formula & space group & case & theory & calculated electronic band gap [eV] \\
\hline
Sr2AgAl & Fm-3m & - & HSE06 & 0.0 \\
SrAl$_{2}$SnO$_{6}$ & R$\bar{3}$ & - & r2SCAN & 4.5 \\
CuSn$_{2}$GaO$_{4}$ & C2/m & +3% uniaxial strain along [001] & optB88-vdW & 1.3 \\
LaSeCl & F$\bar{4}$3m & - & HSE06 & 4.1 \\
ordered Cs$_{0.2}$K$_{0.2}$Na$_{0.6}$H & Cm & - & LDA & 1.7 \\
K$_{3}$Ta$_{2}$BiO$_{9}$ & P$\bar{3}$m1 & - & LDA (VWN) & 1.5 \\
CdCo3Al2 & P4/mmm & - & HSE06 & 0.0 \\
BaAg$_{2}$S$_{2}$ & I4$_{1}$/amd & - & LDA & 2.0 \\
AgBTe2 & C2/m & - & HSE06 & 0.0 \\
ordered CaAs$_{0.25}$P$_{2.75}$ & P1 & -1% biaxial strain in the (100) plane & GW (G₀W₀@PBE) & 1.8 \\
YScAl$_{2}$N$_{4}$ & C2/m & +3% biaxial strain in the (001) plane & RS-DDH & 1.7 \\
B$_{2}$NP & P$\bar{4}$m2 & - & PBEsol & 0.3 \\
ordered Ba$_{0.25}$Sr$_{0.75}$S & P4/mmm & - & RS-DDH & 3.7 \\
InB$_{2}$AsSb$_{2}$ & P3m1 & - & r2SCAN & 0.0 \\
AgScSe$_{2}$ & I$\bar{4}$2d & on the lattice of AgInSe2 & HISS & 2.9 \\
ordered Ga$_{0.5}$Al$_{0.5}$N & Pmmn & -2% biaxial strain in the (100) plane & MN12-SX & 4.1 \\